Calculated properties

When Na2BaSnS4 in I-42m, no. 121 is calculated with r²SCAN+rVV10, the energy separation between the two highest valence bands is 0.17 eV.